Simulation summary

With r2SCAN+rVV10, we obtain for the (10-11) surface plane of As2O6Ra (P-31m) (10.4 Å thick film) an E_vac − E_VBM of 6.91 eV.

With r2SCAN+SOC, we obtain for the (110) surface plane of AuGeLa2 (Fm-3m) (5.3 Å thick film) an E_vac − EF of 2.85 eV.

Calculations on Co2GeHfSi (Cmcm) with DFT-LDA yield a DOS near EF (about ±0.4 eV) of 0.644 states/eV per atom.

With HSE06 hybrid DFT, we obtain for a neutral vacant Sb site (Va(Sb)) (next to 2 Al and 2 Ga) in ordered Ga0.25Al0.75Sb (Amm2) (32-site supercell) a theoretical maximum gap around the Fermi energy of 0.425 eV and a theoretical HOMO-LUMO gap of 0.000 eV.

With GGA-PBEsol, we obtain for the (11-20) surface of Rb2RhF6 (P-3m1) (8.8 Å film) an E_vac − EF of 5.91 eV.

With HSE06 hybrid DFT, we obtain for substitutional S on the O site (S(O)) (4-fold site) in BiMg2O6P (Cmcm) (1-in-24 replacement) a lattice parameter along the a axis of 7.910 angstrom, a b of 12.15 angstrom, a c-axis length of 5.363 angstrom, an average distance from the dopant site to its 4 nearest neighbors of 2.453 angstrom and a change in average atomic volume of 4.086 %.

Calculations on the (010) surface plane of GePtZr2 (P21/m) (5.9 Å thick film) with HSE06 hybrid DFT yield a DOS near EF (about ±0.2 eV) of 0.597 states/eV per atom.

With DFT-LDA, we obtain for Au8Sn (I4/mmm) a theoretical band gap of 0.00 eV.

With r2SCAN+D3(BJ), we obtain for a neutral vacant Hf site (Va(Hf)) (site 2 of 4) in Hf4SSe9Ta (P1) (30-site supercell) (remark: doubtful: the cell, or its vacuum, may be too small for this result) a DOS near EF (about ±0.4 eV) of 0.107 states/eV per atom.

With r2SCAN+rVV10, we obtain for Cr3Rh20V (Fmm2) a formation energy per atom of -0.08 eV per atom.

Calculations on a neutral Co-on-In antisite (Co(In)) (8-fold site) in AuCoIn3 (P3m1) (30-atom cell, μi = μi(pure element)) with GGA-PBEsol yield a formation enthalpy of 1.85 eV.

Calculations on the neutral S self-interstitial (S(i)) in Cd6HgS4Se3 (R3m) (42-site supercell) with HSE06 hybrid DFT yield a theoretical maximum gap around the Fermi energy of 1.256 eV and a theoretical HOMO-LUMO gap of 1.256 eV.

Calculations on CoLaSr (Cmcm) with HSE06 hybrid DFT (remark: doubtful: it includes the strain energy of another functional's geometry) yield a formation energy per atom of 0.27 eV per atom.

With MACE-MPA-0+D3(BJ) (machine-learned potential), we obtain for a neutral vacant Se site (Va(Se)) (site 3 of 3) in ordered MoS1.25Se0.75 (P3m1) (36-atom cell, μi = μi(pure element)) a formation enthalpy of 2.58 eV.

Calculations on CrRh5V2 (Amm2) with r2SCAN meta-GGA (remark: not the ground state) yield a magnetic moment of 0.32 Bohr magnetons per atom.

Calculations on Hf substituting for V in Ti2V2GeSi (P4mm) (1 in 8) with DFT-LDA (remark: doubtful: it includes the strain energy of another functional's geometry) yield a substitution energy E_sub of 0.74 eV.